* lithium thallium neptunium selenide LiTlNpSe<sub>3</sub> (Cmcm): r2SCAN+rVV10 electron mass (along c) 1.6 m_e, electron mass (along a) 3.5 m_e, electron mass (along b) 22 m_e
* In2ZrI6 (R-3): r2SCAN+rVV10 electron mass (in the ab plane) 2.7 m_e, electron mass (along c) 3.1 m_e